{"compound": "initially clean rutile TiO2(110) with 3.5 adsorbed HCl molecules per nm²", "system": "A = 1.15 nm² per surface cell", "method": "r²SCAN+rVV10", "remark": "a rebuilt layer, which a real surface needn't reach; from a provisional projection; sensitive to the slab's thickness", "mean ICOHP of the intact O–Ti back bonds before modification, for surface O bonded to 1 H of the added atoms [eV]": -6.06, "ICOHP_avg,after of retained O–Ti back bonds for surface O coordinated by 1 added H [eV]": -3.81}